First-principles data

Calculations on MgNiO2 in P4/mmm (temperature: 300, grain: 20) with Boltzmann equation in the hybrid HSE06 yield an average phonon linewidth-to-frequency ratio at room temperature from the Boltzmann transport equation with HSE06 of 1.11 % and a relative coherence contribution to the lattice thermal conductivity at room temperature (BTE, HSE06) of 0.64 %.

With Boltzmann equation in the hybrid HSE06, we obtain for potassium dithioferrate in P2_1/c (temperature: 300) an average phonon linewidth-to-frequency ratio at room temperature from the Boltzmann transport equation with HSE06 of 7.60 % and a relative coherence contribution to the lattice thermal conductivity at room temperature (BTE, HSE06) of 37.00 %.

With Boltzmann equation in the hybrid HSE06, we obtain for Rb4CuCdSnSb in Pmma (temperature: 300) an average phonon linewidth-to-frequency ratio at room temperature from the Boltzmann transport equation with HSE06 of 5.43 %.

With Boltzmann equation in the hybrid HSE06+D3, we obtain for Sr2CoO2I2 in I4/mmm (temperature: 300) an average phonon linewidth-to-frequency ratio at room temperature from the Boltzmann transport equation with HSE06 of 3.31 % and a relative coherence contribution to the lattice thermal conductivity at room temperature (BTE, HSE06) of 5.32 %.

Calculations on barium hexafluoroplumbate in R-3 (temperature: 300) with Boltzmann equation in the hybrid HSE06 yield an average phonon linewidth-to-frequency ratio at room temperature from the Boltzmann transport equation with HSE06 of 10.26 %.

Calculations on BaTcO3 in Pm-3m (temperature: 300) with Boltzmann equation in the hybrid HSE06 yield an average phonon linewidth-to-frequency ratio at room temperature from the Boltzmann transport equation with HSE06 of 1.46 % and a relative coherence contribution to the lattice thermal conductivity at room temperature (BTE, HSE06) of 1.87 %.

With Boltzmann equation in the hybrid HSE06, we obtain for pyrochlore Lu2V2O7 (temperature: 300) an average phonon linewidth-to-frequency ratio at room temperature from the Boltzmann transport equation with HSE06 of 17.58 %.

With Boltzmann equation in the hybrid HSE06, we obtain for PtSbAs in Pca2_1 (temperature: 300) an average phonon linewidth-to-frequency ratio at room temperature from the Boltzmann transport equation with HSE06 of 0.24 % and a relative coherence contribution to the lattice thermal conductivity at room temperature (BTE, HSE06) of 0.21 %.